Relaxed structures from a DFT study of the gas-phase oxidative addition Ru(CO)3 + HF → RuHF(CO)3

They can include metastable forms and fragments. Learned potentials proposed many of the starting structures.

A free molecule (3 C, 1 F, 1 H, 3 O and 1 Ru atoms, singlet), relaxed in ωB97X-D3(BJ):
9
pbc="F F F"
Ru 0.276 -0.131 -0.219
C -1.057 -0.623 -1.582
O -1.841 -0.835 -2.37
C -0.906 -0.523 1.179
O -1.621 -0.78 2.035
C 1.601 0.637 1.019
O 2.333 1.145 1.716
F 1.644 -0.131 -1.615
H -0.429 1.241 -0.164

The reactants' complex (3 C, 1 F, 1 H, 3 O and 1 Ru atoms, singlet), relaxed in ωB97X-D3(BJ):
9
pbc="F F F"
Ru 0.211 -0.25 0.318
C 1.529 1.01 0.303
O 2.371 1.792 0.309
C 0.833 -0.863 -1.395
O 1.113 -1.079 -2.485
C -0.921 1.003 1.238
O -1.62 1.829 1.615
F -1.44 -1.863 0.362
H -2.075 -1.579 -0.264
